First-principles data

When Al on Si's site at the Si core of the 90° Shockley partial in SiC [F-43m] (Burgers vector 1/6⟨112⟩, line along ⟨110⟩, glide plane (111), core structure: glide set, with the double-period reconstruction, one defect per 12.3 Å of line) is calculated with DFT (r2SCAN) (remark: not checked against measurements), the +1/-1 charge-state transition energy at the dislocation core, referenced to the bulk valence band edge is 0.90 eV.
We ran PBE0-D3(BJ)//ωB97X-D3(BJ) on the gas-phase oxidative addition Pt(acac)2 + CH3CH2I → Pt(C2H5)(acac)2I (acac: acetylacetonate) (remark: the same calculation in ωB97M-V missed its lab check on transition metals' reaction enthalpies) and found that its enthalpy change from reactants to products at 298 K is -35.6 kJ/mol.
We ran rev-vdW-DF2 on the reaction HCHO* → HCO* + H* on N-terminated ε-TaN(10-11) and found that its length of the breaking C-H bond in the transition state is 1.71 Å, its ν‡ (magnitude of the imaginary frequency, fixed slab) is 780 cm-1, its Bader charge on the adsorbate in the transition state (net) is -1.34 e and its zero-point energy correction to the forward activation energy is -0.13 eV.
When ZrCl4 adsorbed on a bare GaP(110) slab (coverage 0.80 per nm², intact) is calculated with r2SCAN+rVV10, the net QTAIM charge of the adsorbate is -0.10 e and the adsorption-induced change in vacuum level, ΔE_vac is 0.42 eV.
When the point defect P(In) in InP (net spin 1 μB at charge +1 and 0 μB at charge 0, in a metastable form at charge 0) is calculated with DD-r2SCAN (remark: such values missed their lab check), the structural relaxation energy of the q = +1 state from the atomic positions of the q = 0 state is 0.21 eV, the HR factor, q = +1, starting at the q = 0 geometry is 14, the ħω_eff, charge state q = +1, along the +1/0 configuration coordinate is 14 meV, the structural relaxation energy of the q = 0 state from the atomic positions of the q = +1 state is 0.21 eV, the HR factor, q = 0, starting at the q = +1 geometry is 13 and the ħω_eff, charge state q = 0, along the +1/0 configuration coordinate is 14 meV.
We ran HSE06 (partly with r2SCAN force constants) + T-matrix on the point defect Pb(Zn) in ZnO (neutral) (remark: not checked against measurements) and found that its lowest resonant phonon-scattering frequency, sharp or broad, from the scattering phase shifts is 1.4 THz.
We ran DFT (r2SCAN) on a Ga atom (bonded to 4 O; 3.38 Å from the defect) at interstitial H (charge +1; as a hydroxyl; nearest metals Ga at 2.5 Å, In at 2.7 Å, Zn at 2.8 Å, Ga at 3.1 Å and In at 3.1 Å) in amorphous In-Ga-Zn-O (In:Ga:Zn = 3:2:1) (remark: such values missed their lab check; a learned potential made the glass; includes a lasting rearrangement of the glass) and found that its nuclear quadrupole coupling constant C_Q of ⁷¹Ga is -20.7 MHz and its η_Q is 0.82.
We ran DFT (r2SCAN) on an O atom (bonded to 1 In and 2 Ga; 2.96 Å from the defect) at an O vacancy with one H 3.6 Å away (charge -1; as H on metal; the missing O was bonded to 1 In and 2 Ga; the metals nearest to the vacant site are In at 1.5 Å, Ga at 1.7 Å, In at 2.5 Å, Ga at 3.0 Å and Ga at 3.3 Å) in In-Ga-O in the amorphous phase (In:Ga at. ratio 1:2) (remark: such values missed their lab check; a learned potential made the glass; metals trap two of the electrons, and in HSE06 such forms are almost never as stable as charge +1) and found that its ¹⁷O C_Q is 5.51 MHz and its η_Q is 0.15.
When an Y monomer on Pd(100) is calculated with transition-state theory on PBEsol (remark: the same calculation in r2SCAN+rVV10 missed its lab check on barriers), the k_hop per path along the easiest direction (T = 25 °C) is 2.1 s⁻¹, the k_hop per path along the easiest direction (T = 100 °C) is 550 s⁻¹, the k_hop per path along the easiest direction (T = 250 °C) is 310000 s⁻¹ and the k_hop per path along the easiest direction (T = 400 °C) is 1e+07 s⁻¹.
When WBr5 adsorbed on Si-terminated tetragonal WSi2(112) precovered with 7.2 H per nm² (1.24 nm² cell) is calculated with rev-vdW-DF2 (remark: the layer rearranges into a higher form than its reference, and a lower one may exist), the minimum adsorbate–surface W–Si distance is 2.52 Å, the minimum adsorbate–surface Br–Si distance is 2.32 Å and the length of the longest W-Br bond within the adsorbed species is 2.98 Å.
When the point defect Si(Pb) in B1 PbS (in the growth that favours it most, with chemical potentials relative to the elements of 0 eV for Si and -0.06 eV for Pb) is calculated with r2SCAN+rVV10 with HSE06 band edges + a hydrogenic model with r2SCAN's band mass (remark: not checked against measurements), the charge-state +1 formation energy (E_F at the VB maximum) is 0.83 eV and the charge-state 0 formation energy (E_F at the VB maximum) is 1.63 eV.
When the band of the wag of NH2 bonded to Hf and Si (the lower in wavenumber of 2 such; one mode per cell) at the reacting site after the step N-H* + N-HfCl3* → (N)2HfCl2* + HCl (earlier: HfCl4 binds at N-H and loses Cl as HCl) on β-Si3N4(0001) surface terminated with 6.0 NH2 and 6.0 NH per nm² (1.5 nm² cell) is calculated with rev-vdW-DF2 (remark: not checked against measurements; the product may have lower forms; less sure, as it couples to atoms that were held), the IR intensity per cell with the field normal to the surface is 6.9 km/mol.